crystal, space group, method, "⟨U_p⟩ (ACBN0, most electronegative anion) [eV]"
tetragonal AgZn2InS4, No. 121, PBEsol with ACBN0's U's, 3.1
α-TeO2, No. 92, PBEsol with ACBN0's U's, 7.2
Cu2MgO4, I41/amd, PBEsol with ACBN0's U's, 4.1
cubic Tl3Co(NO2)6, No. 202, PBEsol with ACBN0's U's, 4.6
CdI2-type PtO2, -, PBEsol with ACBN0's U's, 5.0
orthorhombic AgNi(CN)4, No. 63, PBEsol with ACBN0's U's, 1.9